According to DD-PBE0 on HSE06 geometries, a complex of an Al atom occupying a B lattice site and a N monovacancy in hexagonal BN (at the measured lattice, charge 0, spin 1/2, about C2 symmetry, nucleus: B with 2 N at 1.43 Å, with the most spin, mean of 2 alike) has an isotropic hyperfine parameter a for ¹¹B of 253 MHz, a dipolar hyperfine coupling T of ¹¹B (A∥ = a_iso + 2T) of 21.1 MHz, a ¹¹B quadrupolar coupling constant C_Q of 3.77 MHz and a Voronoi spin population of the atom of 0.340 electrons.